Simulation summary

crystal & system & method & remark & ¹⁷O quadrupolar coupling constant C_Q [MHz] \\
\hline
InGaZnO4 (amorphous) & O atom (bonded to 2 Ga and 1 Zn; 3.04 Å from the defect) at interstitial H (charge -1; as H on metal; nearest metals Zn at 1.7 Å, Zn at 1.7 Å, In at 2.6 Å, Ga at 3.3 Å and Zn at 3.3 Å) & LAK on r2SCAN geometries & such values missed their lab check; a learned potential made the glass; usually not the lowest form at this charge & 4.99 \\